Simulation summary

With SevenNet-0 (machine-learned potential), we obtain for TlRb2As (No. 38) a minimum optical phonon frequency ω_min at the Γ point (imaginary modes negative) of 34.39 cm⁻¹.

Calculations on CuCo3Al2 (P4/mmm) with r2SCAN (remark: doubtful: it relaxed to a cell whose proportions differ from the given one's by over 8%) yield a minimum optical phonon frequency ω_min at the Γ point (imaginary modes negative) of 140.5 cm⁻¹.

With MACE-MPA-0 (machine-learned potential), we obtain for CaNiO3 (Pm-3m) a minimum optical phonon frequency ω_min at the Γ point (imaginary modes negative) of -86.24 cm⁻¹.

With SOGGA11, we obtain for Ca2PdH4 (I4/mmm) a minimum optical phonon frequency ω_min at the Γ point (imaginary modes negative) of 111.0 cm⁻¹.

With PET-OMAD-S (machine-learned potential), we obtain for ordered Cd0.8Mg0.2S0.8Te0.2 (No. 44) a minimum optical phonon frequency ω_min at the Γ point (imaginary modes negative) of 31.92 cm⁻¹.

Calculations on ordered Ga0.2Sc0.8N (No. 166) with PET-OMat-S (machine-learned potential) yield a minimum optical phonon frequency ω_min at the Γ point (imaginary modes negative) of 84.48 cm⁻¹.

Calculations on As2SSe2 (No. 12) with rev-vdW-DF2 yield a minimum optical phonon frequency ω_min at the Γ point (imaginary modes negative) of 52.57 cm⁻¹, a reflectivity at 589 nm of 53.90 %, a real part of the complex refractive index at 589 nm of 5.137, a k (589 nm) of 2.629, a real part of the complex refractive index at 193 nm of 0.937 and a k (193 nm) of 1.776. As measured, As2SSe2 (amorphous) has a refractive index of 2.7 (at 1550 nm).

Calculations on Cu4AgPt2Ru (No. 166) with SevenNet-0 (machine-learned potential) yield a minimum optical phonon frequency ω_min at the Γ point (imaginary modes negative) of 70.15 cm⁻¹.

Calculations on YbRuS3 (Pnma) with PBEsol yield a minimum optical phonon frequency ω_min at the Γ point (imaginary modes negative) of 18.20 cm⁻¹.

With SevenNet-l3i5 (machine-learned potential), we obtain for GaAg2Au2 (No. 127) a minimum optical phonon frequency ω_min at the Γ point (imaginary modes negative) of -25.46 cm⁻¹.

With LDA, we obtain for BiCu2Ba2Sb (No. 115) a minimum optical phonon frequency ω_min at the Γ point (imaginary modes negative) of -26.88 cm⁻¹.

With PET-OMat-S (machine-learned potential), we obtain for zinc titanium nitride (ZnTiN2) (No. 156) a minimum optical phonon frequency ω_min at the Γ point (imaginary modes negative) of -86.99 cm⁻¹.

With PET-MAD-S 1.6 (machine-learned potential), we obtain for YScIn2N4 (I-4m2) a minimum optical phonon frequency ω_min at the Γ point (imaginary modes negative) of 136.3 cm⁻¹.

With r2SCAN+D3(BJ), we obtain for C7H7N5O2S (No. 2) (at a pressure of 6 GPa) a minimum optical phonon frequency ω_min at the Γ point (imaginary modes negative) of 70.94 cm⁻¹.

With Stillinger-Weber (force field), we obtain for Cd5Hg2Se2Te5 (R3m) a minimum optical phonon frequency ω_min at the Γ point (imaginary modes negative) of 20.39 cm⁻¹.

Calculations on GaInNAs (No. 25) with MACE-MPA-0 (machine-learned potential) (remark: doubtful: it relaxed to a cell whose proportions differ from the given one's by over 8%) yield a minimum optical phonon frequency ω_min at the Γ point (imaginary modes negative) of 25.84 cm⁻¹.

Calculations on TiNi6Bi (P4/mmm) with PBEsol yield a minimum optical phonon frequency ω_min at the Γ point (imaginary modes negative) of 91.12 cm⁻¹.

With MACE-MPA-0 (machine-learned potential), we obtain for GaIrCa2O6 (No. 12) a minimum optical phonon frequency ω_min at the Γ point (imaginary modes negative) of 92.23 cm⁻¹.

Calculations on Mg2In2O5 (P63/mmc) with MACE-MPA-0 (machine-learned potential) yield a minimum optical phonon frequency ω_min at the Γ point (imaginary modes negative) of 39.93 cm⁻¹.

Calculations on Mg2NbO3 (P-3m1) with PET-OMat-S (machine-learned potential) yield a minimum optical phonon frequency ω_min at the Γ point (imaginary modes negative) of 161.9 cm⁻¹.

Calculations on TiMgBr6 (No. 148) with r2SCAN yield a minimum optical phonon frequency ω_min at the Γ point (imaginary modes negative) of 65.16 cm⁻¹.

With PBEsol, we obtain for MoTiNb2 (No. 123) a minimum optical phonon frequency ω_min at the Γ point (imaginary modes negative) of 104.4 cm⁻¹.

With PBEsol, we obtain for ordered Hf0.5Zr0.25Ti0.25O2 (No. 111) ((001) biaxial strain, ε = -0.5%) a minimum optical phonon frequency ω_min at the Γ point (imaginary modes negative) of 101.3 cm⁻¹, an average ε_∞ of 5.653, a static refractive index n(0) averaged over directions of 2.378 and a birefringence (n_e − n_o) of -0.002.

With MACE-MPA-0 (machine-learned potential), we obtain for InScO3 (No. 10) a minimum optical phonon frequency ω_min at the Γ point (imaginary modes negative) of -133.9 cm⁻¹.

With MACE-MPA-0 (machine-learned potential), we obtain for Mo4Ti3Nb2 (No. 164) a minimum optical phonon frequency ω_min at the Γ point (imaginary modes negative) of 116.1 cm⁻¹.

Calculations on IrMoNb2 (No. 225) with HSE06 yield a minimum optical phonon frequency ω_min at the Γ point (imaginary modes negative) of 140.1 cm⁻¹.

Calculations on PbAgLiN2 (No. 115) with LDA yield a minimum optical phonon frequency ω_min at the Γ point (imaginary modes negative) of 31.48 cm⁻¹.

Calculations on BaIn2O4 (P21/m) with SevenNet-0 (machine-learned potential) yield a minimum optical phonon frequency ω_min at the Γ point (imaginary modes negative) of 53.20 cm⁻¹.

With PET-OMat-S (machine-learned potential), we obtain for Ga3ScC3 (No. 194) a minimum optical phonon frequency ω_min at the Γ point (imaginary modes negative) of 71.04 cm⁻¹.

With PBEsol, we obtain for GaWCl6 (No. 216) a minimum optical phonon frequency ω_min at the Γ point (imaginary modes negative) of -57.48 cm⁻¹.

With PBEsol, we obtain for Ni3SbI3 (Pm) a minimum optical phonon frequency ω_min at the Γ point (imaginary modes negative) of 41.50 cm⁻¹.

With MACE-MPA-0+D3(BJ) (machine-learned potential), we obtain for Ga6As5Sb (P3m1) a minimum optical phonon frequency ω_min at the Γ point (imaginary modes negative) of 33.53 cm⁻¹.